Task: estimate the DFT-PBEsol result for cubic Hf₃NbC₄ in Pm3̄m.
Answer: B0 268 GPa

Task: estimate the rVV10 result for trigonal Mo₄S₃SeTe₄ in P3m1.
Answer: elastic constant C44 15.32 GPa and νH 0.252

Task: estimate the DFT-r2SCAN result for hexagonal NaZnP in P6̄m2.
Answer: crystallographic density Dx 3.224 g/cm³, mean nearest-neighbor separation 2.603 angstrom, lattice parameter a 3.984 angstrom, c 4.472 angstrom and average of the 3 shortest interatomic distances from the Zn site 2.300 angstrom

Task: estimate the DFT-HSE06 result for monoclinic Na₂YAsO₄ in P2/m.
Answer: calculated energy gap 2.31 eV